DFT results

B3LYP-D4/C-PCM run on first transition state in the aqueous cleavage of the Si-Si bond of Si(OH)F-Si on an edge of a ten-atom cage cut from silicon and capped with H, as on a (100) face (a cluster model of silicon) by HF2⁻ with NH4⁺, 3 further explicit waters, etchant at 1 mol/L, its parts already together, associative path; at this point: Si-F forms and 2 H transfers finished: internuclear distance of the scissile Si–Si bond to the leaving group = 2.348 angstrom, imaginary-mode frequency νi (magnitude) = 122 cm⁻¹, r(Si–F, forming) = 2.352 angstrom, angle between the forming bond and the leaving-group bond = 82 deg